Calculated properties

gamma-Ba4Ta2O9 [P6_3/m], ε_[1-100] = +2.4%, uniaxial by DFT (r2SCAN) → theoretical direct band gap 4.555 eV
MgGeS3 [C2/c] by hybrid DFT (HSE06) → theoretical direct band gap 2.621 eV
Ruddlesden-Popper Ba4Zr3S10 [I4/mmm], ε_[110] = -1.5%, uniaxial by hybrid DFT (HSE06) → theoretical direct band gap 1.491 eV, energy relative to the unstrained structure 1.650 meV/atom, σ (uniaxial, tension positive) -1.345 GPa
barium copper oxide (BaCu2O2) [I4_1/amd], +3% strain along [001], no Poisson relaxation by B3PW91 → theoretical direct band gap 3.296 eV
Zn3Hg3Se5Te [P3m1] by r²SCAN0 → theoretical direct band gap 0.633 eV
Tl2VSCl5 [I4mm], (001) plane strained biaxially by +3% by DFT (LDA) → theoretical direct band gap 0.577 eV
Ag2InF5 [Cmcm] by DFT-PBEsol → theoretical direct band gap 1.069 eV
Ag2CaSiS4 [Pmn21], +3% biaxial strain in the (001) plane by B3LYP → theoretical direct band gap 3.510 eV, median of the energy distribution of optical transitions 7.439 eV
TeI4 [I41/amd], -2.4% biaxial strain in the (001) plane by r²SCAN+D3(BJ) → theoretical direct band gap 1.741 eV
GaIn5As3Sb3 [Pmm2], +3.6% strain along [100], no Poisson relaxation by hybrid DFT (HSE06) → theoretical direct band gap 0.207 eV
S [P-1], at a pressure of 1 GPa by HSE06+D3(BJ) → theoretical direct band gap 3.093 eV, median of the energy distribution of optical transitions 6.556 eV
Cd3GeO4 [P1] by DFT (r2SCAN) → theoretical direct band gap 1.642 eV
rubidium sodium arsenide (RbNa5As2) [Immm], (010) plane strained biaxially by -1% by hybrid DFT (HSE06) → theoretical direct band gap 0.338 eV, energy relative to the unstrained structure 1.001 meV/atom, mean in-plane normal stress in the tension-positive convention -0.371 GPa
Al2TiO5 [Pnnm], on the lattice of Al2SiO5 by DFT (r2SCAN) → theoretical direct band gap 4.345 eV
sodium cadmium aluminum telluride (NaCd2AlTe4) [I-42m] by DFT (LDA) → theoretical direct band gap 1.027 eV
lakargiite (CaZrO3), ε_[010] = -0.8%, uniaxial by CAM-B3LYP → theoretical direct band gap 8.853 eV, median of the energy distribution of optical transitions 13.70 eV
InAl5As3P3 [P3m1], at 3 GPa by hybrid DFT (HSE06) → theoretical direct band gap 2.137 eV
hafnium titanium oxide (HfTi3O8) [R-3m] by hybrid DFT (HSE06) → theoretical direct band gap 3.107 eV
GeHfO3 [Pm-3m] by HSEsol → theoretical direct band gap 2.840 eV, median of the energy distribution of optical transitions 5.678 eV
HfPtS4 [P1], at 1.5 GPa by TASK → theoretical direct band gap 1.327 eV
MgAlInSnO6 [R3] by MVS → theoretical direct band gap 3.979 eV
ruthenium oxide (RuO4) [C2/c], (001) plane strained biaxially by +2% by rSCAN → theoretical direct band gap 2.957 eV
orthorhombic WO3 [Pbcn] by hybrid DFT (HSE06) → theoretical direct band gap 2.780 eV, mh* (harmonic average over directions) 1.776 m₀; vs expt.: WO3 (P21/c): smallest direct gap 3.5 eV (direct optical gap, photoelectrochemical)
C3H5AuClN [P21/m], at 1 GPa by HLE17 → theoretical direct band gap 4.185 eV